Calculated properties

Calculations on MgInCu3Ag (R3m) with PET-OMAD-S (machine-learned potential) yield a formation enthalpy of -0.07 eV atom⁻¹.
With PET-OMat-S (machine-learned potential), we obtain for Cd2Zn3S3Se2 (R3m) a formation enthalpy of -0.68 eV atom⁻¹.
Calculations on PtAuCuZn (Pmmm) with SevenNet-l3i5 (machine-learned potential) yield a formation enthalpy of -0.28 eV atom⁻¹.
With SCAN, we obtain for Sc3Ag2 (P-3m1) (remark: doubtful: it includes the strain energy of another functional's geometry) a formation enthalpy of -0.18 eV atom⁻¹.
With r2SCAN, we obtain for CoSbTe (P2_13) a formation enthalpy of -0.15 eV atom⁻¹.
Calculations on HfS2 (C2/m) with SCAN+rVV10 yield a formation enthalpy of -1.78 eV atom⁻¹.
With HSE06, we obtain for Sc3Si (P63/mmc) a formation enthalpy of -0.39 eV atom⁻¹.
Calculations on Rh2CuAl3 (Cmmm) with PET-OMat-S (machine-learned potential) yield a formation enthalpy of -0.78 eV atom⁻¹.
Calculations on TiHfAu (P-3m1) with LDA yield a formation enthalpy of -0.28 eV atom⁻¹.
Calculations on Mg2Zr2Al (I4/mmm) with rev-vdW-DF2 yield a formation enthalpy of -0.20 eV atom⁻¹.
With rVV10, we obtain for Ta2NbIr (Fm-3m) a formation enthalpy of -0.38 eV atom⁻¹.
With PBEsol, we obtain for ordered Cd0.875Hg0.125Se (P3m1) a formation enthalpy of -0.52 eV atom⁻¹.